| formula | symmetry | system | functional | remark | result |
|---|---|---|---|---|---|
| monoclinic Pb4Sn2S5Se | Pm, no. 6 | P-on-S substitution (P_S) (site 1 of 5), substituted fraction x = 1/20 | DFT-LDA | doubtful | substitution energy 1.5 eV |
| Sr2Pd6CuAg3 | P-6m2 | - | r2SCAN meta-GGA | - | volume 19 Å³ per atom |
| orthorhombic Sr-Mg-In compound SrMgIn3 | F222, no. 22 | - | DFT-LDA | - | density of states within about 0.4 eV of the Fermi level 0.308 states/eV per atom |
| IrIn2BiO8 | Cmmm | (010) surface, 6.9 Å film | r2SCAN meta-GGA | not the ground state | calculated band gap 0.5 eV |
| tetragonal yttrium iron silicide YFe4Si2 (100) surface | P4_2/mnm, no. 136 | 10.5 Å thick | GGA-PBEsol | - | surface energy 2.4 J/m² |
| rhombohedral La-Ir-Co compound La6IrCo | R-3, no. 148 | Ni-on-Co substitution (Ni_Co), substituted fraction x = 1/4 | SG4 | - | density of states within about 0.4 eV of the Fermi level 1.210 states/eV per atom |
| cubic Nb-Ir-Ni compound Nb6IrNi | Pm-3, no. 200 | Au-on-Ir substitution (Au_Ir), substituted fraction x = 1/4 | r2SCAN meta-GGA | - | density of states within about 0.4 eV of the Fermi level 0.918 states/eV per atom |
| Zn4STe3 | I-42m | (100) surface, 14.7 Å film | r2SCAN meta-GGA | - | surface energy 0.7 J/m² |
| tetragonal Cd4AsSe2I (100) surface | I-42m, no. 121 | 6.2 Å thick | HSE06 hybrid DFT | - | surface energy 0.3 J/m² |
| Nb5Te4 | I4/m | Bi substituting for Nb (12-fold site), 1 in 15 | r2SCAN meta-GGA | - | density of states within about 0.4 eV of the Fermi level 0.408 states/eV per atom |
| LaZn2In | Pmma | - | r2SCAN+SOC | - | volume 22 Å³ per atom |
| TiNb2Mn3 | P4/mmm | - | PBEsol+DMFT | - | largest lasting moment of a d shell in the paramagnet 0.222 μB; largest instantaneous moment of a d shell 1.863 μB; mass enhancement of the quasiparticles 1.333 |
| CaYPd6 | P-6m2 | neutral Ca-on-Pd antisite (site 2 of 2), 24-atom cell | rVV10 | - | density of states within about 0.4 eV of the Fermi level 0.389 states/eV per atom |
| SrPdF6 | R-3m | (11-20) surface, 3.6 Å film | r2SCAN meta-GGA | - | ionization potential 8.6 eV |
| orthorhombic Ga3AlN2P2 | Amm2, no. 38 | neutral Al on the Ga site (Al_Ga) (site 2 of 2), 32 atoms per supercell, pure elements as reference | r2SCAN+rVV10+SOC | - | formation energy -1.1 eV |
| V2O5 | Cc | neutral He interstitial, 28-atom cell | r2SCAN meta-GGA | doubtful: the cells may differ in a second way, such as a distortion that only some of them made, so their differences needn't come from the stated change | largest shift of a host atom 0.422 Å |